{"compound": "InAcO3", "space_group": "Pnma, #62", "method": "DFT (r2SCAN)", "formation enthalpy [eV atom⁻¹]": -2.8}
{"compound": "GdScSi", "space_group": "I4/mmm, #139", "method": "DFT (r2SCAN)", "shear modulus [GPa]": 52.4, "Young's modulus [GPa]": 128}